{"compound": "a-Ta2O5 slab with 4.7 surface OH per nm²", "system": "reaction O-H* + Ru(EtCp)2 → O-Ru(EtCp)* + EtCpH (Ru(EtCp)2 = bis(ethylcyclopentadienyl)ruthenium) at a full inhibitor layer of butanethiol (bound by BuSH + OH* → C4H9S* + H2O; 3.1 per nm²), 1.27 nm² surface unit cell", "method": "HSE06-D3(BJ)//r²SCAN+rVV10", "remark": "not checked against measurements; from a constrained structure, not a true saddle; one patch of a glass that a learned potential made; the slab has a lower form", "transition-state energy (relative to the separated reactants) [eV]": 0.72, "activation barrier (from the adsorbed state) [eV]": 1.59, "shift of the transition-state energy by the inhibitor (inhibited less uninhibited surface, each at its best site) [eV]": 0.62}
{"compound": "CH3 adsorbed on Al-terminated θ-CuAl2(001) precovered with 9.6 Cl per nm²", "system": "1.46 nm² cell", "method": "rev-vdW-DF2", "remark": "this method missed its lab check on clean surfaces; the surface itself rearranges; an adsorbed state may be short-lived; the layer has a lower arrangement that the search missed; may include a further rebuilding of the surface", "adsorption energy (negative if bound) [eV]": -2.01, "change in adsorption energy from the clean surface (positive if weaker) [eV]": 0.27}
{"compound": "the gas-phase dissociative electron attachment e⁻ + MoF2Cl4 → MoF2Cl3 + Cl⁻", "method": "PBE0-D3(BJ)//ωB97X-D3(BJ)", "remark": "not checked against measurements", "thermochemical threshold energy at 0 K [eV]": -2.05}
{"compound": "product complex of the gas-phase reaction HfCp2Cl2 + cyclo[NHSiH2NHSiH2] → Hf(cyclo[NSiH2NHSiH2])Cp2Cl + HCl", "system": "singlet; second reactant: a molecular model of a silazane ring of two Si; surface modeled: silicon nitride", "method": "ωB97X-D3(BJ)", "remark": "a structure keeps a stray imaginary mode", "entropy at 298 K and 1 bar relative to the separated reactants [J/(mol K)]": -169.3}
{"compound": "wurtzite GaN alloyed with Zn and Si at 8.33% and 8.33% of the cation sites, respectively", "system": "(0001)-oriented film at +2% biaxial strain, single Ga40Zn4Si4N48 special quasirandom structure, monodomain", "method": "r²SCAN+rVV10", "remark": "this method missed its lab check", "piezoelectric constant d33,f of a clamped film (along its normal) [pm/V]": 2.81}
{"compound": "an extra Ni atom in organosilicate glass (SiCOH) with two methyl groups to three Si", "system": "charge +2, Fermi level at mid-gap, mean over cells' lowest sites", "method": "HSE06 on r²SCAN geometries", "remark": "not checked against measurements; the glass is a bond-switching model", "solution energy (against a free Ni atom) [eV]": -0.03}
{"compound": "H3PO4-assisted hydrolysis of the Si–N bond in the silicon nitride cluster model Si(NHSiH3)F2-NHSiH3 in aqueous solution", "system": "plus 3 explicit H2O, etchant conc. 1 M, proceeding associatively", "method": "LC-ωPBE-D3(BJ)/SMD//B3LYP-D4", "remark": "this method missed its lab check", "Gibbs energy of the third intermediate relative to the separated reactants (adduct, 25 °C) [kJ/mol]": 5.2, "Gibbs energy of the fourth transition state relative to the separated reactants (Si-O forms, 25 °C) [kJ/mol]": 26.9, "Gibbs energy of the fourth intermediate relative to the separated reactants (adduct, 25 °C) [kJ/mol]": -29.2, "Gibbs energy of the fifth intermediate relative to the separated reactants (adduct, 25 °C) [kJ/mol]": -40.3, "Gibbs energy of the sixth transition state relative to the separated reactants (Si-O breaks and 3 H transfers, 25 °C) [kJ/mol]": 29.4, "Gibbs energy of the sixth intermediate relative to the separated reactants (adduct, 25 °C) [kJ/mol]": 4.8}
{"compound": "amorphous Y2Si2O7", "system": "reaction Y-O + H2O → Y-OH + H-O of one molecule with one Y-O bond, at one 2.37 Å bond picked as typical, with the attacked Y bonded to 7 O, and the leaving O to 1 Si and 2 Y at angles of 87° and 129° to the bond", "method": "PBE0-D3(BJ) on r²SCAN+rVV10 geometries", "remark": "barely checked against measurements; a learned potential made the glass; other bonds change too; probably about 0.2 eV too low, to judge by coupled cluster on molecules; the search is unsure in glasses with a metal; the attacked bond doesn't fully break", "transition-state energy (relative to the free gas and the empty glass) [eV]": 0.92}
{"compound": "gaseous chloromethane (CH3Cl)", "system": "Cl atom (bonded to C), isolated molecule", "method": "PBEsol ΔSCF on r²SCAN+rVV10 geometries", "core-level Cl 2p3/2 binding energy (from the vacuum level, calibrated to one measured line) [eV]": 206.32, "core-level Cl 2p3/2 binding-energy shift (relative to Cl bonded to H in gaseous HCl) [eV]": -1.07}
{"compound": "dissociative electron ionisation of isolated Ru(C2H4) (products: Ru, C2H4⁺, 2 e⁻)", "method": "ωB97M-V//ωB97X-D3(BJ)", "remark": "not checked against measurements; an atom's spin-orbit lowering may be too small", "thermochemical threshold energy at 0 K [eV]": 11.79}
{"compound": "La(Hf) substitutional point defect at the 180° domain wall with (010) wall plane in FE orthorhombic Pca2_1 Hf0.5Zr0.5O2", "system": "with the tetragonal pattern reversed and the polar layers in register, which is locally Pbca, cations ordered in planes that alternate along c, at +1% biaxial strain across the polar axis, charge -1, defect at (0, 0, 0) of the non-polar parent's cell, one defect per 53 Å² of wall, wall moving with oxygen crossing the cation plane", "method": "r²SCAN on r²SCAN+rVV10 geometries", "remark": "not checked against measurements; uncorrected for its images' field, which can attract the wall", "barrier for the wall to step through the defect (easier direction) [eV]": 0.841, "barrier for the wall to step through the defect (harder direction) [eV]": 0.908, "highest overall climb for the wall to pass the defect (easier direction) [eV]": 0.912, "highest overall climb for the wall to pass the defect (harder direction) [eV]": 0.989}
{"compound": "Si-doped polar orthorhombic HfO2 (Pca2₁) with Si on 3.12% of cation sites", "system": "zero external stress, single Hf31SiO64 SQS cell, concerted ferroelectric switching via tetragonal geometry", "method": "DFT-PBEsol", "remark": "not checked against measurements", "switching barrier [meV per formula unit]": 40.2, "energy of the reversed state relative to the start, with the dopants left in place [meV per formula unit]": 0.2, "spontaneous polarization (half the charge switched along c) [μC/cm²]": 49.4}
{"compound": "the reaction CH* → C* + H* on N/Ti-terminated TiN(100)", "method": "harmonic transition-state theory on rev-vdW-DF2", "remark": "this method missed its lab check on barriers", "log10 of the forward rate constant in s⁻¹ (200 °C)": -0.7, "log10 of the forward rate constant in s⁻¹ (300 °C)": 1.9, "log10 of the forward rate constant in s⁻¹ (400 °C)": 3.7, "log10 of the backward rate constant in s⁻¹ (300 °C, per site at unit coverages)": 9.5}
{"compound": "formation of the WSCl3⁺/Cl⁻ ion pair in electron collisions with free WSCl4 molecules", "method": "PBE0-D3(BJ)//ωB97X-D3(BJ)", "remark": "not checked against measurements", "thermochemical threshold energy at 0 K [eV]": 7.10}
{"compound": "gaseous AlH2Et", "system": "name: ethyldihydridoaluminium", "method": "ωB97M-V//ωB97X-D3(BJ)", "remark": "not checked against measurements", "adiabatic electron affinity [eV]": 0.11, "anion vertical detachment energy [eV]": 0.76}
{"compound": "Pd5ZnP", "space_group": "P4/mmm", "method": "RPBE + Boltzmann transport", "remark": "the same calculation in r2SCAN missed its lab check", "electron mean free path at 295 K, as ρλ over the phonon-limited resistivity (along a) [nm]": 12.0, "electron mean free path at 295 K, as ρλ over the phonon-limited resistivity (along c) [nm]": 10.3, "current-weighted electron mean free path at 295 K (along a) [nm]": 13.2, "current-weighted electron mean free path at 295 K (along c) [nm]": 11.1}